| Crystal | Case | Method | Remark | Result |
|---|---|---|---|---|
| a-InGaZnO (In:Ga:Zn = 1:4:1) | Zn atom (bonded to 5 O at 1.96 to 2.26 Å), non-defective cell, melt-quench realization 8 | HSE06 on r2SCAN geometries | such values missed their lab check; a learned potential made the glass | electric quadrupole interaction constant C_Q(⁶⁷Zn) -29.6 MHz |
| a-InGaZnO (In:Ga:Zn = 1:3:6) | Zn atom (bonded to 4 O; 3.84 Å from the defect) at an O vacancy (charge 0; the missing O was bonded to 1 In, 1 Ga and 2 Zn; nearest metals In at 1.6 Å, Ga at 1.9 Å, Zn at 2.1 Å, Zn at 2.1 Å and Zn at 3.5 Å) | LAK on r2SCAN geometries | such values missed their lab check; a learned potential made the glass | electric quadrupole interaction constant C_Q(⁶⁷Zn) 17.2 MHz |
| Ga-Zn-O in the amorphous phase (Ga:Zn at. ratio 1:1) | Zn atom (bonded to 4 O; 3.26 Å from the defect) at interstitial H (charge +1; as a hydroxyl; nearest metals Zn at 2.4 Å, Zn at 2.5 Å, Zn at 2.5 Å, Ga at 3.0 Å and Zn at 3.0 Å) | r2SCAN | such values missed their lab check; a learned potential made the glass; the sign means little, as η is near 1 | electric quadrupole interaction constant C_Q(⁶⁷Zn) -29.6 MHz; asymmetry η_Q of the quadrupole coupling tensor 0.93 |
| a-InGaZnO (In:Ga:Zn = 4:1:1) | Zn atom (bonded to 5 O at 2.00 to 2.13 Å), non-defective cell, melt-quench realization 7 | HSE06 on r2SCAN geometries | such values missed their lab check; a learned potential made the glass | electric quadrupole interaction constant C_Q(⁶⁷Zn) -11.1 MHz |
| InGaZnO4 quenched into the amorphous state at 270 K ps⁻¹ | Zn atom (bonded to 4 O; 3.41 Å from the defect) at an O vacancy with one H 4.0 Å away (charge +1; as H on metal; the missing O was bonded to 1 In and 2 Zn; the metals nearest to the vacant site are Zn at 1.8 Å, In at 2.2 Å, Zn at 2.3 Å, In at 2.8 Å and Ga at 3.1 Å) | r2SCAN | such values missed their lab check; a learned potential made the glass; includes a lasting rearrangement of the glass | electric quadrupole interaction constant C_Q(⁶⁷Zn) -23.5 MHz; asymmetry η_Q of the quadrupole coupling tensor 0.26 |
| a-InGaZnO (In:Ga:Zn = 1:3:2) | Zn atom (bonded to 4 O; 2.59 Å from the defect) at interstitial H (charge -1; as H on metal; nearest metals Ga at 1.8 Å, In at 2.1 Å, Ga at 2.5 Å, Zn at 2.6 Å and Ga at 2.6 Å) | r2SCAN | such values missed their lab check; a learned potential made the glass; usually not the lowest form at this charge | electric quadrupole interaction constant C_Q(⁶⁷Zn) 14.6 MHz; asymmetry η_Q of the quadrupole coupling tensor 0.19 |
| amorphous In-Ga-Zn oxide (In:Ga:Zn = 2:1:3) | Zn atom (with a share of the trapped electrons; neighbours O at 1.92, 1.97 and 1.97 Å; nearest metal In at 2.80 Å; 4.25 Å from the defect) at interstitial H (charge -1; as a hydroxyl; nearest metals Zn at 2.5 Å, In at 2.7 Å, Zn at 2.7 Å, Zn at 2.8 Å and In at 3.1 Å) | r2SCAN | such values missed their lab check; a learned potential made the glass; metals trap two of the electrons, and in HSE06 such forms are almost never as stable as charge +1; includes a lasting rearrangement of the glass | electric quadrupole interaction constant C_Q(⁶⁷Zn) 27.9 MHz; asymmetry η_Q of the quadrupole coupling tensor 0.39 |
| In-Zn-O in the amorphous phase (In:Zn at. ratio 1:3) | Zn atom (bonded to 4 O at 1.96 to 2.01 Å), non-defective cell, melt-quench realization 5 | HSE06 on r2SCAN geometries | such values missed their lab check; a learned potential made the glass | electric quadrupole interaction constant C_Q(⁶⁷Zn) 20.3 MHz |
| a-InGaZnO (In:Ga:Zn = 3:1:2) | Zn atom (bonded to 4 O; 3.74 Å from the defect) at an O vacancy holding two H (charge 0; as two H on metals; the missing O was bonded to 2 In, 1 Ga and 1 Zn; nearest metals In at 2.0 Å, In at 2.2 Å, Ga at 2.3 Å, Zn at 2.8 Å and Ga at 3.3 Å) | HSE06 on r2SCAN geometries | such values missed their lab check; a learned potential made the glass; includes a lasting rearrangement of the glass | electric quadrupole interaction constant C_Q(⁶⁷Zn) 23.0 MHz |
| amorphous In-Ga-Zn oxide (In:Ga:Zn = 1:1:2) | Zn atom (bonded to 4 O at 1.90 to 2.01 Å), defect-free, quenched sample 7 | r2SCAN | such values missed their lab check; a learned potential made the glass | electric quadrupole interaction constant C_Q(⁶⁷Zn) 13.1 MHz; asymmetry η_Q of the quadrupole coupling tensor 0.59 |
| Ga-Zn-O in the amorphous phase (Ga:Zn at. ratio 1:5) | Zn atom (bonded to 4 O; 3.71 Å from the defect) at an O vacancy holding two H (charge 0; as two H on metals; the missing O was bonded to 4 Zn; nearest metals Zn at 1.6 Å, Zn at 2.1 Å, Zn at 2.1 Å, Zn at 2.7 Å and Zn at 3.5 Å) | r2SCAN | such values missed their lab check; a learned potential made the glass; includes a lasting rearrangement of the glass | electric quadrupole interaction constant C_Q(⁶⁷Zn) 9.9 MHz; asymmetry η_Q of the quadrupole coupling tensor 0.59 |
| a-InGaZnO (In:Ga:Zn = 5:1:6) | Zn atom (bonded to 5 O; to 4 O without the defect; 3.97 Å from the defect) at interstitial H (charge -1; as H on metal; nearest metals Zn at 1.7 Å, In at 1.9 Å, Zn at 2.2 Å, Zn at 3.3 Å and Zn at 3.3 Å) | LAK on r2SCAN geometries | such values missed their lab check; a learned potential made the glass; usually not the lowest form at this charge; the sign means little, as η is near 1 | electric quadrupole interaction constant C_Q(⁶⁷Zn) 19.1 MHz |